[PBE0] monoclinic PbSnSeTe (space group C2) (remark: doubtful: it includes the strain energy of another functional's geometry): ΔE_mix vs. Pmm2 Pb2SeTe and Pmm2 Sn2SeTe = -4.388 meV atom⁻¹
[HSE06] tetragonal AlZn2La3(110) slab (space group P4/mmm), slab thickness = 13.0 Å (remark: doubtful: it includes the strain energy of another functional's geometry): E_surf = 0.82 J/m2
[r2SCAN] hexagonal Ta2Zr3Ge3 (space group P63/mcm), Nb on the Zr site, substitution level 1/12: substitution energy E_sub = 0.94 eV
[SOGGA11] AgZnGa (space group I4mm), In substituting for Zn, 1 in 9 (remark: doubtful: it includes the strain energy of another functional's geometry): substitution energy E_sub = 0.26 eV
[PBEsol] tetragonal GaTi3C(100) slab (space group P4/mbm), slab thickness = 8.7 Å: electronic DOS in a window of about ±0.2 eV centered on the Fermi energy = 0.932 states/eV per atom
[HSE06] PtSnHfS6, two-dimensional crystal: calculated largest energy gap near the Fermi level = 2.507 eV, calculated gap between the highest occupied and lowest unoccupied levels = 2.507 eV
[r2SCAN] monoclinic B6P3AsSb2 (space group Cm), neutral antisite P on the B sublattice (next to 4 P), 36 atoms/cell: mean outward NN displacement Δr around the defect = 0.246 Å, maximum atomic displacement in the host lattice = 0.267 Å
[HSE06+D3] monoclinic BiSb5SeTe8 (space group Cm), two-dimensional crystal, layer count 1: mean nearest-neighbour distance = 2.957 Å, out-of-plane distance between the outermost atoms = 7.459 Å, a = 4.231 Å, lattice parameter b = 22.04 Å
[HSE12s] orthorhombic Zn3AuBa2 (space group Fmmm), neutral Ba vacancy (next to 2 Au and 10 Zn), 36 atoms/cell: electronic DOS in a window of about ±0.4 eV centered on the Fermi energy = 0.611 states/eV per atom
[r2SCAN+SOC] monoclinic Mo4W2TaTi2(100) slab (space group C2/m), slab thickness = 19.1 Å: calculated E_g = 0.00 eV
[r2SCAN] Cd5HgS3Se3 (space group P3m1), Ga substituting for Hg, 1 in 4: a = 4.254 Å, length of lattice vector c = 20.76 Å, average nearest-neighbor distance at the 4-coordinate dopant site = 2.461 Å, ΔV/V (per-atom volumes) = -0.304 %
[r2SCAN] monoclinic Zn3Sr2BaO6 (space group C2): bulk elastic modulus = 97 GPa
[r2SCAN] Al3PAs2 (space group I-4m2), neutral P interstitial, 30-atom cell: photon energy at which the absorption coefficient reaches 10 μm⁻¹ = 2.709 eV, reflectance at 589 nm = 29.71 %, refractive index at a wavelength of 589 nm = 3.380, extinction coefficient k at 589 nm = 0.226, refractive index at a wavelength of 193 nm = 1.551, extinction coefficient k at 193 nm = 2.843
[PBEsol] tetragonal Al2ZnPtCa (space group I4mm) (remark: without LO-TO splitting): top zone-centre optical mode = 321 cm-1
[r2SCAN] hexagonal Bi3Ca5 (space group P63/mcm), neutral Ca vacancy (3-fold site), 32 atoms/cell: mean outward NN displacement Δr around the defect = -0.037 Å, maximum atomic displacement in the host lattice = 0.267 Å
[HSE06] cubic WO3 (space group Pm-3m): calculated largest energy gap near the Fermi level = 1.622 eV, calculated gap between the highest occupied and lowest unoccupied levels = 1.622 eV; vs experiment: WO3 (phase not stated): band gap = 2.8 eV (orthorhombic)